Simulation summary

formula	symmetry	case	theory	density of states within about 0.4 eV of the Fermi level [states/eV per atom]
LaIrAl6	P4/mmm	Zr substituting for La, 1 in 4	r2SCAN+SOC	0.314